Computed values

rev-vdW-DF2 predicts that Rh(CO)2 adsorbed on Rh(111) precovered with 2.5 I per nm² (1.57 nm² cell) (remark: a ligand is bound by another atom than usual) has a shortest rhodium-rhodium bond from adsorbate to surface of 2.53 angstrom, a shortest adsorbate-to-substrate C–Rh bond distance of 2.00 angstrom, a Rh–C bond distance in the adsorbate of 1.91 angstrom, a longest C–O bond in the adsorbed species of 1.25 angstrom and a Rh–O bond distance in the adsorbate of 2.18 angstrom.
rev-vdW-DF2 gives RhF6 adsorbed on Al/Rh-terminated RhAl(110) precovered with 5.9 CH3 per nm² (1.01 nm² cell) (remark: a pose with a barely broken bond is lower; an adsorbed state may be short-lived; it may split as it lands) a shortest rhodium-rhodium bond from adsorbate to surface of 2.95 angstrom, a shortest adsorbate-to-substrate F–Al bond distance of 1.77 angstrom and a longest Rh–F bond in the adsorbed species of 2.31 angstrom.